{"compound": "RhIr2Zn", "space_group": "#12", "method": "r2SCAN", "field gradient Vzz (Ir) [×10²¹ V/m²]": 6.47, "field gradient's asymmetry (Ir)": 0.63, "quadrupole coupling size (Ir) [MHz]": 128, "highest NQR line (Ir) [MHz]": 67.9}
{"compound": "Co2PtSi4", "space_group": "#166", "method": "r2SCAN", "field gradient Vzz (Pt) [×10²¹ V/m²]": -35.7, "field gradient's asymmetry (Pt)": 0.00}
{"compound": "Sr2P", "space_group": "#166", "method": "r2SCAN+rVV10", "field gradient Vzz (Sr) [×10²¹ V/m²]": 2.67, "quadrupole coupling size (Sr) [MHz]": 19.7, "highest NQR line (Sr) [MHz]": 3.28, "field gradient Vzz (P) [×10²¹ V/m²]": 2.77}
{"compound": "Sr6CuZn", "space_group": "#38", "method": "r2SCAN", "field gradient Vzz (Cu) [×10²¹ V/m²]": -3.15, "field gradient's asymmetry (Cu)": 0.88, "quadrupole coupling size (Cu) [MHz]": 16.8, "highest NQR line (Cu) [MHz]": 9.40, "field gradient Vzz (Zn) [×10²¹ V/m²]": -4.66, "field gradient's asymmetry (Zn)": 0.62}
{"compound": "Au2NiAl", "space_group": "#123", "method": "r2SCAN", "field gradient Vzz (Au) [×10²¹ V/m²]": -13.7, "field gradient's asymmetry (Au)": 0.20, "quadrupole coupling size (Au) [MHz]": 181, "highest NQR line (Au) [MHz]": 91.0}
{"compound": "Y2PtAgAl4", "space_group": "#38", "method": "r2SCAN", "field gradient Vzz (Pt) [×10²¹ V/m²]": 13.3, "field gradient's asymmetry (Pt)": 0.03, "field gradient's asymmetry (Ag)": 0.40}
{"compound": "Sc2PtCu2AuAl2", "space_group": "#115", "method": "r2SCAN", "field gradient Vzz (Pt) [×10²¹ V/m²]": 1.15, "field gradient's asymmetry (Pt)": 0.00}
{"compound": "Mg2PtSn2", "space_group": "P-1", "method": "r2SCAN", "field gradient Vzz (Pt) [×10²¹ V/m²]": -12.5, "field gradient's asymmetry (Pt)": 0.48}
{"compound": "La4PtAgAu2", "space_group": "#166", "method": "r2SCAN", "field gradient Vzz (Pt) [×10²¹ V/m²]": 8.02, "field gradient's asymmetry (Pt)": 0.00, "field gradient Vzz (Au) [×10²¹ V/m²]": 3.55, "field gradient's asymmetry (Au)": 0.00}
{"compound": "PtCuAl", "space_group": "Fdd2", "method": "r2SCAN", "field gradient Vzz (Pt) [×10²¹ V/m²]": -9.82, "field gradient's asymmetry (Pt)": 0.72}
{"compound": "Ni7Au2", "space_group": "P-31m", "method": "r2SCAN", "field gradient Vzz (Au) [×10²¹ V/m²]": 8.12, "field gradient's asymmetry (Au)": 0.00, "quadrupole coupling size (Au) [MHz]": 107, "highest NQR line (Au) [MHz]": 53.7}
{"compound": "Ba4AuGa", "space_group": "#15", "method": "r2SCAN", "field gradient Vzz (Au) [×10²¹ V/m²]": 19.3, "field gradient's asymmetry (Au)": 0.93, "quadrupole coupling size (Au) [MHz]": 255, "highest NQR line (Au) [MHz]": 145}